DFT results

Task: estimate the r2SCAN+SOC result for a neutral missing sulfur atom (v_S) (site 2 of 2) in BaHf4S8 (space group #166) (26-atom cell, from the pure elements) (remark: doubtful: it includes the strain energy of another functional's geometry).
Answer: defect formation energy 4.53 eV

Task: estimate the r2SCAN result for a neutral missing tellurium atom (v_Te) (site 1 of 2) in Sc5Te2 (space group #63) (28-atom cell, Sc-rich).
Answer: defect formation energy 1.34 eV

Q: What does r2SCAN give for a neutral gold antisite on the titanium site (Au_Ti) in AuTi (space group #123) (32-atom cell, Au-rich)?
A: The defect formation energy is -0.20 eV.

Q: What does r2SCAN+D4 give for a neutral Sb-on-S antisite (6-fold site) in InSbSTe2 (space group P1) (30-atom cell, from the pure elements)?
A: The defect formation energy is 1.43 eV.

Q: What does PBEsol give for a neutral missing iridium atom (v_Ir) (next to 6 Ir, 4 Sc and 4 Ti) in Ir4Sc3Ti (space group #123) (32-atom cell, from the pure elements)?
A: The defect formation energy is 2.04 eV.

Q: What does HSE06 give for a neutral C interstitial in ScCu5Ga7 (space group C2) (26-atom cell, from the pure elements) (remark: doubtful: it includes the strain energy of another functional's geometry)?
A: The defect formation energy is 3.22 eV.

Q: What does PBEsol give for a neutral missing phosphorus atom (v_P) in sigma-Ni2O7P2 (44-atom cell, from the pure elements) (remark: not the ground state; doubtful: the cell isn't fully relaxed)?
A: The defect formation energy is 10.57 eV.

Task: estimate the r2SCAN result for a neutral Cl vacancy (site 3 of 3) in KMnCl3 (space group P-1) (30-atom cell, from the pure elements) (remark: doubtful: the run may have ended in a false, metastable or unconverged electronic or spin state).
Answer: defect formation energy 4.33 eV

Q: What does HSE06 give for a neutral Rh vacancy in TiRhAl5 (space group P4/mmm) (28-atom cell, from the pure elements) (remark: doubtful: it includes the strain energy of another functional's geometry)?
A: The defect formation energy is 3.69 eV.

Q: What does LDA give for a neutral sodium antisite on the potassium site (Na_K) in KNa2O3PS (space group #8) (32-atom cell, from the pure elements) (remark: doubtful: it includes the strain energy of another functional's geometry)?
A: The defect formation energy is 0.69 eV.

Q: What does r2SCAN+SOC give for a neutral aluminum antisite on the tin site (Al_Sn) in AlSc6Sn (space group #123) (32-atom cell, from the pure elements) (remark: doubtful: it includes the strain energy of another functional's geometry)?
A: The defect formation energy is 0.72 eV.

Task: estimate the PET-OMat-S (machine-learned potential) result for a neutral missing aluminum atom (v_Al) (site 3 of 3) in Al5Fe3 (space group #123) (32-atom cell, Al-rich).
Answer: defect formation energy 2.45 eV

Task: estimate the TM result for a neutral Sb vacancy (site 2 of 3) in Ga2Al6As5Sb3 (space group Cm) (48-atom cell, from the pure elements) (remark: doubtful: it includes the strain energy of another functional's geometry).
Answer: defect formation energy 2.68 eV

Q: What does LDA give for a neutral Pd-on-Cd antisite in CaPdCd (space group Pnma) (24-atom cell, from the pure elements) (remark: doubtful: it includes the strain energy of another functional's geometry)?
A: The defect formation energy is 0.40 eV.

Q: What does LDA give for a neutral missing nickel atom (v_Ni) in Al3IrNiRh (space group #156) (36-atom cell, from the pure elements) (remark: doubtful: it includes the strain energy of another functional's geometry)?
A: The defect formation energy is 0.85 eV.

Task: estimate the PBEsol result for neutral nitrogen in an interstitial position (N_i) in Mg14SbSi (space group #187) (32-atom cell, from the pure elements).
Answer: defect formation energy -1.66 eV

Q: What does MS1 give for a neutral missing platinum atom (v_Pt) in Al2PdPtZr2 (space group #187) (36-atom cell, from the pure elements) (remark: doubtful: it includes the strain energy of another functional's geometry)?
A: The defect formation energy is 3.42 eV.

Q: What does PBEsol give for a neutral missing aluminum atom (v_Al) (site 3 of 3) in Al8CoZr2 (space group #123) (33-atom cell, from the pure elements)?
A: The defect formation energy is 1.98 eV.

Q: What does r2SCAN+SOC give for a neutral missing iridium atom (v_Ir) (site 4 of 5) in ordered Hf0.75Ti0.25Ir3 (space group #123) (32-atom cell, from the pure elements) (remark: doubtful: it includes the strain energy of another functional's geometry)?
A: The defect formation energy is 2.78 eV.

Q: What does PBEsol give for neutral interstitial hydrogen (H_i) in AgHS (space group #12) (24-atom cell, from the pure elements)?
A: The defect formation energy is 1.40 eV.

Q: What does WC give for neutral hydrogen in an interstitial position (H_i) in AlAu2BaGa (space group #119) (25-atom cell, from the pure elements) (remark: doubtful: it includes the strain energy of another functional's geometry)?
A: The defect formation energy is -0.45 eV.

Task: estimate the PBEsol result for a neutral missing cobalt atom (v_Co) (site 1 of 3) in AlCoNb (space group #38) (36-atom cell, from the pure elements).
Answer: defect formation energy 2.43 eV

Task: estimate the r2SCAN+SOC result for a neutral arsenic antisite on the scandium site (As_Sc) (next to 3 As and 3 Te) in As3Sc8SiTe4 (space group #166) (32-atom cell, from the pure elements) (remark: doubtful: it includes the strain energy of another functional's geometry).
Answer: defect formation energy 3.74 eV

Task: estimate the PET-OMAD-S (machine-learned potential) result for a neutral indium antisite on the phosphorus site (In_P) (site 4 of 4) in Al5InP4Sb2 (space group #156) (48-atom cell, from the pure elements).
Answer: defect formation energy 3.22 eV